DFT results

DFT-r2SCAN gives LaCr<sub>2</sub>B<sub>6</sub> [Immm] a V/N of 9.7 A^3/atom.